{"compound": "NdThGeTaO8", "space_group": "I-4, #82", "method": "r²SCAN", "static dielectric constant": 17}
{"compound": "WSb2O6", "space_group": "P2_1/c, #14", "method": "r²SCAN", "static dielectric constant": 39}